Crystal; System; Theory; Remark; Energy difference from the wurtzite phase, E − E_wurtzite [meV per formula unit]
zinc blende ZnO with Ga on 12.5% of the cation sites and compensating vacancies on 6.25% of the cation sites; stress-free, one quasi-random Zn39Ga6O48 cell; GGA-PBEsol; not checked against measurements; 22.8
rock salt GaN with Ca on 4.17% of the cation sites and Ge on 4.17% of the cation sites; stress-free, one quasi-random Ga44Ca2Ge2N48 cell; DFT-LDA; the same calculation in r2SCAN+rVV10 missed its lab check; 789.2
cation-deficient rocksalt Zn0.67Mg0.33O with 4.17% Ge and 4.17% compensating vacancies on the cation sublattice; stress-free, one quasi-random Zn28Mg16Ge2O48 cell; DFT-LDA; the same calculation in r2SCAN+rVV10 missed its lab check; -20.0
cubic zinc-blende GaN with 12.5% of the cations substituted by Sr and 12.5% by Ge; stress-free, one quasi-random Ga36Sr6Ge6N48 cell; HSE06 on r2SCAN+rVV10 geometries; not checked against measurements; 9.7